First-principles data

Formula & Symmetry & Case & Method & Remark & Maximum S²σ/τ at 300 K [×10¹⁰ W/(m K² s)] & Maximum S²σ/τ at 600 K [×10¹⁰ W/(m K² s)] & Maximum S²σ/τ at 900 K [×10¹⁰ W/(m K² s)] \\
\hline
Ca2LaAgSe4 & P2/m & holes & r2SCAN+SOC & The undoped crystal's own electrons and holes change the coefficient by 10 μV/K or more up to 10¹⁸ per cm³ at 900 K, and the second set's often at heavier doping and lower temperature too. Those values hang on the gap, and on giving electrons and holes the same relaxation time. r2SCAN usually makes a gap too narrow. HSE06 gives these bands a gap of 1.75 eV & 23 & 42 & 50 \\